Within HISS, an Oᵢ center in ordered Hf₀.₅Zr₀.₅O₂ in Pc (net spin 0 μB at charge 0 and 1 μB at charge -1) (remark: a lower electronic state was found; one charge is never the lowest (negative U); such values missed their lab check) is found to have a vertical optical ionization energy, electron to the conduction band, initial charge state -1 of 6.36 eV. Within r2SCAN meta-GGA, the In_Hf-Nb_Hf associate in baddeleyite-type HfO₂ (net spin 1 μB at charge -1 and 2 μB at charge -2, in a metastable form at charge -1) (remark: the pair isn't bound at some charges; such energies were too low in their lab check) is found to have a vertical optical ionization energy, electron to the conduction band, initial charge state -2 of 1.41 eV. Within HSE06 hybrid DFT, Re on In's site in bixbyite In2O3 in Ia-3 (on the In site with 6 O neighbours at a mean 2.19 Å, net spin 0 μB at charge +4 and 1 μB at charge +3) (remark: the host also self-traps holes; such energies were too low in their lab check) is found to have a vertical excitation energy from the VBM to the defect level, initial charge state +4 of 1.50 eV. C on O's site in monoclinic ZrO2 in P21/c (on the O site with 3 Zr neighbours at a mean 2.09 Å, net spin 1 μB at charge +3 and 2 μB at charge +2) was studied in DD-r²SCAN (remark: it has rearranged away from the named sites; one charge is never the lowest (negative U); the spin is unsure; such values missed their lab check), where its vertical optical ionization energy, electron to the conduction band, initial charge state +2 equals 4.78 eV. A Se_O center in monoclinic Ga₂O₃ (on the O site with 3 Ga neighbours at a mean 1.91 Å, net spin 0 μB at charge +4 and 1 μB at charge +3, in a metastable form at charge +4) was studied in HISS (remark: it has rearranged away from the named sites; a lower electronic state was found; one charge is never the lowest (negative U); the host also self-traps holes; such values missed their lab check), where its vertical excitation energy from the VBM to the defect level, initial charge state +4 equals 4.44 eV. The Ge_Si-Nᵢ associate in Si (net spin 1 μB at charge 0 and 0 μB at charge -1, in a metastable form at charge -1) was studied in DD-r²SCAN (remark: such values missed their lab check), where its vertical optical ionization energy, electron to the conduction band, initial charge state -1 equals 0.33 eV and its vertical emission energy for radiative capture of a hole by the defect in charge state -1 equals 0.82 eV. Within HSE06 hybrid DFT, the Si_Al-Hᵢ associate in sapphire (Al₂O₃) (net spin 1 μB at charge -1 and 0 μB at charge -2, in a metastable form at charge -2) (remark: such energies were too low in their lab check) is found to have a vertical optical ionization energy, electron to the conduction band, initial charge state -2 of 2.71 eV and a vertical emission energy for radiative capture of a hole by the defect in charge state -2 of 5.41 eV. Within HSE06 hybrid DFT, an Os_Al center in AlN (net spin 3 μB at charge -2 and 2 μB at charge -3) (remark: such energies were too low in their lab check) is found to have a vertical optical ionization energy, electron to the conduction band, initial charge state -3 of 1.24 eV and a vertical emission energy for radiative capture of a hole by the defect in charge state -3 of 4.35 eV. A Cu_Ti center in anatase TiO₂ (net spin 4 μB at charge +1 and 3 μB at charge 0) was studied in HSE06 hybrid DFT (remark: the same atoms are lower as another defect; the host also self-traps holes; such energies were too low in their lab check), where its vertical excitation energy from the VBM to the defect level, initial charge state +1 equals 1.90 eV. Within HSE06 hybrid DFT, the Al_Si-Hᵢ associate in quartz (SiO₂) in P3₂21 (net spin 0 μB at charge 0 and 1 μB at charge -1) (remark: one charge is never the lowest (negative U); such energies were too low in their lab check) is found to have a vertical optical ionization energy, electron to the conduction band, initial charge state -1 of 6.31 eV and a vertical emission energy for radiative capture of a hole by the defect in charge state -1 of 1.51 eV.